First-principles data

Compound; Space group; Case; Method; Remark; Result; measured
MgRh3B4; P63/m, #176; -; r2SCAN meta-GGA; -; "density 7.56 g/cm^3; energy above the convex hull of competing phases 47 meV/atom; E_coh 5.73 eV per atom; DOS(EF) 0.37 per eV per atom"; -
lithium orthoniobate (Li3NbO4); Cmcm, #63; -; r2SCAN meta-GGA; without LO-TO splitting; highest Γ-point phonon frequency 834 cm⁻¹; -
Na5Si(PO4)3; R32, #155; -; DFT (PBEsol); -; mean atomic volume 11.3 Å^3/atom; -
CdSbBr2; P-3m1, #164; -; r²SCAN+D4; -; mean atomic volume 31.4 Å^3/atom; -
Na6ZnO4; P63mc, #186; -; G₀W₀@r²SCAN (with r²SCAN's spin-orbit coupling added); -; "calculated G0W0+SOC direct band gap 4.17 eV; calculated G₀W₀+SOC gap difference Eg(direct) − Eg(fundamental) 0.00 eV"; -
pyrochlore neodymium zirconate; -; -; r2SCAN meta-GGA; -; heat of formation -3.75 eV per atom; formation enthalpy = -967.24 kcal/mol (298 K)
NaPdPS4; I4/mcm, #140; -; r2SCAN meta-GGA; -; total (electronic + ionic) dielectric constant 8.1; -
SbAsO3; Pca21; -; r²SCAN, on the structure from r²SCAN+rVV10; -; electronic contribution to the dielectric constant (r2SCAN) 4.28; -
NaGe6As6; C2/m, #12; -; r²SCAN+rVV10; -; "maximum plasma frequency over all directions 3.18 eV; range of the plasma energy ħω_p over all directions (highest minus lowest) 1.44 eV"; -
lead hexafluorozirconate (PbZrF6); P2/c, #13; -; r²SCAN+rVV10; -; "frequency of the lowest Γ-point optical mode 35 cm⁻¹; top of the phonon spectrum at Γ with the LO–TO correction applied 602 cm⁻¹; minimum eigenvalue of the static dielectric tensor 13.17"; -
Hf2ZnC; P63/mmc, #194; -; DFT (PBE); -; "density 10.90 g/cm^3; energy above the convex hull of competing phases 61 meV/atom; E_coh 5.98 eV per atom; DOS(EF) 0.56 per eV per atom"; -
CaSn2Bi; P4/mmm, #123; wavelength: 633, thickness: 10; PBE, for the best-conducting or the mean polarisation; -; lowest plasmon energy (best-conducting or mean polarization) 12.18 eV; -
RbUO3Cl; P21/m; -; r2SCAN meta-GGA; -; total (electronic + ionic) dielectric constant 10.1; -
LiTbMo2O8; I-4, #82; -; r2SCAN meta-GGA; without LO-TO splitting; highest Γ-point phonon frequency 897 cm⁻¹; -
KCu8Se2; Cmmm, #65; -; DFT (PBEsol); -; mean atomic volume 15.3 Å^3/atom; -
SrNiSi2; Cmcm; -; r2SCAN meta-GGA; -; "solar absorptivity of a planar surface 47 %; −Re(ε)/Im(ε) at a wavelength of 800 nm 0.41; reflectance at 800 nm 57 %; T_vis (daylight, 10 nm thick film) 44 %; absolute reflectance anisotropy between polarizations at 800 nm 13 points; ratio of the two largest principal plasma energies (smaller/larger) 0.86"; -
cubic strontium chloride; -; -; r²SCAN+D3; -; net spin moment 0.00 μB/atom; -
alpha-SnO; P4/nmm; -; r²SCAN with independent particles and optB86b-vdW's gap, where absorption reaches 1 per μm; by direct transitions alone, 1.88 eV above the indirect gap; optical absorption edge taken at α = 1 μm⁻¹ 2.03 eV; -
CuAlSi2As4; Pc; -; HSE06 hybrid DFT; -; calculated Eg (direct) 0.64 eV; -
AcGaO; R-3m, #166; -; r²SCAN+rVV10, from the optical spectrum; -; intraband plasma energy ħω_p 2.48 eV; -
NpS2; Fm-3m, #225; -; r2SCAN meta-GGA; -; net spin moment 1.00 μB/atom; -
Hg2SnCl6; C2/m, #12; -; HSE06 hybrid DFT; -; calculated Eg (direct) 2.80 eV; -
Cs2AsCl5; I4mm, #107; -; r²SCAN+rVV10; -; "frequency of the lowest Γ-point optical mode 37 cm⁻¹; top of the phonon spectrum at Γ with the LO–TO correction applied 379 cm⁻¹"; -
Y3S2; P-3m1, #164; -; r2SCAN meta-GGA; -; "maximum local moment m_max 0.16 Bohr magnetons; saturation magnetic polarisation Js 0.09 T; magnitude of the spin polarization at the Fermi level 14 %; energy of the lowest non-ferromagnetic order relative to the ferromagnetic state 15 meV per magnetic atom"; -